Calculated properties

Task: estimate the r2SCAN ΔSCF on r2SCAN+rVV10 geometries result for a surface Zn atom (bonded to 3 O, and to F of the adsorbate; 1.4 Å below the adsorbate-free surface's top heavy atom; one of 2 alike) beside reacted NF3 (split into NO (with O from the slab, on O) and 3 × F (on Zn)) on hydroxylated wurtzite ZnO(0001), with 5.6 bridging OH per nm² (coverage 0.92 per nm²) (remark: its lab check passed, but had no case like this; the slab has an unscreened polarization field; other products may be lower).
Answer: final-state (screening) part of the Zn 2p3/2 shift (relative to the substrate's own line) 0.28 eV